Within MS1, Ag<sub>4</sub>BaGe<sub>2</sub>Si<sub>2</sub>Sr [Amm2] (remark: doubtful: it includes the strain energy of another functional's geometry) is found to have a SrAg<sub>2</sub>GeSi–BaAg<sub>2</sub>GeSi mixing energy (I4mm endmembers as reference) of 3.231 meV atom⁻¹.